MGGAC run on Ge3SnTe4 (I-42m) finished: density of states within about 0.2 eV of the Fermi energy = 0.423 states/eV per atom
r²SCAN+SOC run on Co3Si (Pm-3m) finished: density of states within about 0.2 eV of the Fermi energy = 0.807 states/eV per atom, maximum site-projected spin moment = 1.557 μ_B, maximum magnitude of the site-projected orbital moment = 0.054 μ_B
DFT (LDA) run on NbRh (P4/mmm), +0.8% (100) biaxial strain finished: density of states within about 0.2 eV of the Fermi energy = 0.811 states/eV per atom, ⟨v_F⟩ = 6.202 10⁵ m/s, strain energy per atom = 2.817 meV atom⁻¹, ⟨σ_∥⟩ (tension positive) = 3.749 GPa
DFT-PBEsol run on TaCrN (P4/nmm), lattice parameters set to ZrCrN values finished: density of states within about 0.2 eV of the Fermi energy = 0.460 states/eV per atom
DFT-r2SCAN run on Pt2Zn2Si (P-3m1), lattice parameters set to Pt2Zn2Ge values finished: density of states within about 0.2 eV of the Fermi energy = 0.314 states/eV per atom, polarization-averaged intraband plasma energy = 6.420 eV, ω_p (basal plane) = 6.983 eV, free-carrier plasma energy in the c direction = 5.110 eV, direction-averaged ρλ = 11.08 10⁻¹⁶ Ω m², ρ_0λ within the basal plane = 9.705 10⁻¹⁶ Ω m²
MS2 run on NbCu2 (I4/mmm), lattice parameters set to NbNi2 values finished: density of states within about 0.2 eV of the Fermi energy = 0.645 states/eV per atom, ⟨v_F⟩ = 3.771 10⁵ m/s
DFT (LDA) run on Ga3AlAsBi3 (Pmm2) finished: density of states within about 0.2 eV of the Fermi energy = 0.061 states/eV per atom
r²SCAN+rVV10 run on Sn2Pb3Si3 (Cmm2), +1% (001) biaxial strain finished: density of states within about 0.2 eV of the Fermi energy = 0.119 states/eV per atom
DFT-HSE06 run on NbIrCo4 (F-43m) finished: density of states within about 0.2 eV of the Fermi energy = 0.448 states/eV per atom, spin polarization near E_F = -78.71 %, maximum site-projected spin moment = 2.151 μ_B
SG4 run on gamma''-NbNi3, under uniaxial strain of +1% in the [110] direction finished: density of states within about 0.2 eV of the Fermi energy = 0.419 states/eV per atom, ⟨v_F⟩ = 4.019 10⁵ m/s, strain energy per atom = 0.949 meV atom⁻¹, tension-positive uniaxial stress = 2.710 GPa
DFT-PBEsol run on PdAuSn4 (P4/mmm) finished: density of states within about 0.2 eV of the Fermi energy = 0.395 states/eV per atom, VRH shear modulus G = 8.56 GPa, VRH-averaged elastic modulus E = 24.85 GPa, elastic constant C11 = 97.85 GPa, elastic constant C12 = 86.52 GPa, elastic constant C13 = 73.94 GPa
WC run on VMnIrNi (Pmmm) (remark: doubtful) finished: density of states within about 0.2 eV of the Fermi energy = 0.930 states/eV per atom, ⟨v_F⟩ = 2.954 10⁵ m/s, spin polarization near E_F = -0.61 %, maximum site-projected spin moment = 2.423 μ_B
HSE03 run on RuIr4 (R-3m) finished: density of states within about 0.2 eV of the Fermi energy = 0.721 states/eV per atom
optB88-vdW run on RhCu4 (I4/mmm) finished: density of states within about 0.2 eV of the Fermi energy = 0.790 states/eV per atom
DFT-PBEsol run on ZrTaTiSi6 (P2) finished: density of states within about 0.2 eV of the Fermi energy = 0.297 states/eV per atom, VRH shear modulus G = 129.8 GPa, VRH-averaged elastic modulus E = 307.8 GPa, ν_H = 0.186, longitudinal acoustic velocity (polycrystalline average) = 7.423 km s⁻¹, transverse acoustic velocity v_T in polycrystalline form = 4.612 km s⁻¹
DFT-PBEsol run on CuPdAs (P4/nmm), lattice parameters set to RhPdAs values finished: density of states within about 0.2 eV of the Fermi energy = 0.469 states/eV per atom, polarization-averaged intraband plasma energy = 6.676 eV, ω_p (basal plane) = 7.091 eV, free-carrier plasma energy in the c direction = 5.757 eV, direction-averaged ρλ = 8.558 10⁻¹⁶ Ω m², ρ_0λ within the basal plane = 7.662 10⁻¹⁶ Ω m²
DFT-HSE06 run on BaNiCu (P-6m2) finished: density of states within about 0.2 eV of the Fermi energy = 0.428 states/eV per atom, ⟨v_F⟩ = 5.639 10⁵ m/s
N12 run on CaAuSi3 (I4mm), on the lattice of CaCuSi3 finished: density of states within about 0.2 eV of the Fermi energy = 0.241 states/eV per atom
r²SCAN+rVV10 run on MgAg2Al2 (C2/m), pressurized to 3 GPa finished: density of states within about 0.2 eV of the Fermi energy = 0.234 states/eV per atom
DFT-r2SCAN run on HfTaMo4 (Cmmm) finished: density of states within about 0.2 eV of the Fermi energy = 0.498 states/eV per atom, polarization-averaged intraband plasma energy = 6.327 eV, direction-averaged ρλ = 9.155 10⁻¹⁶ Ω m²
DFT-HSE06 run on La2CuNiSb2 (P-6m2) finished: density of states within about 0.2 eV of the Fermi energy = 0.699 states/eV per atom
r²SCAN+SOC run on CrNi2Ag (P4/mmm), pressurized to 10 GPa finished: density of states within about 0.2 eV of the Fermi energy = 0.799 states/eV per atom, ⟨v_F⟩ = 3.510 10⁵ m/s
AM05 run on NbWAl (I4mm), lattice parameters set to VWAl values finished: density of states within about 0.2 eV of the Fermi energy = 0.549 states/eV per atom, ⟨v_F⟩ = 4.089 10⁵ m/s
DFT-PBEsol run on LiAgPtSn (F-43m) finished: density of states within about 0.2 eV of the Fermi energy = 0.312 states/eV per atom, ⟨v_F⟩ = 10.38 10⁵ m/s, VRH shear modulus G = 19.71 GPa, VRH-averaged elastic modulus E = 55.95 GPa, elastic constant C11 = 117.2 GPa, elastic constant C12 = 114.6 GPa